Simulation summary

GeSi<sub>3</sub> (space group P-4m2), sodium in an interstitial position, ordered phase of the alloy by hybrid DFT (HSE06) -> nearest-neighbour Na–Si distance, charge state +1 2.52 angstrom
β-MoSi2 (space group P6222), interstitial Na by DFT (r2SCAN) (remark: the guest may have taken a host atom's site; this charge state isn't settled) -> nearest-neighbour Na–Si distance, charge state -1 2.31 angstrom
Si-I, sodium in an interstitial position by hybrid DFT (HSE06) -> nearest-neighbour Na–Si distance, charge state +1 2.48 angstrom